Computed values

formula & space group & case & theory & remark & result \\
\hline
BeZnSn2As4 & I-42m & - & PBEsol & - & formation energy from the elements -0.15 eV per atom \\
CsSbN2 & Fd-3m & - & PBEsol & without LO-TO splitting & highest Γ-point phonon frequency 1048 1/cm \\
ScNbRu & Pmmm, No. 47 & - & r2SCAN & - & electronic DOS in a window of about ±0.4 eV centered on the Fermi energy 0.761 states/eV per atom \\
CsNaMg$_2$P$_2$ & P4mm, No. 99 & - & MACE-MPA-0 (machine-learned potential) & - & formation energy from the elements -0.57 eV per atom \\
Rb$_3$K$_2$LiSb$_2$ & R$\bar{3}$m, No. 166 & - & PBEsol & - & formation energy from the elements -0.43 eV per atom \\
InGa$_2$B$_2$Bi$_5$ & R3m, No. 160 & keeping the InGa$_2$B$_2$Sb$_5$ lattice & r2SCAN & - & avg. NN distance r$_{NN}$ 2.471 Å; average first-shell bond length around the Bi site 2.515 Å \\
TlGaSeTe & P$\bar{6}$m2, No. 187 & - & MACE-MPA-0+D3(BJ) (machine-learned potential) & - & V/N 28.7 Å^3/atom \\
AgGaP2SeS5 & P1 & - & TASK & doubtful & hole effective mass m$_h$* harmonically averaged over directions 1.134 m_e \\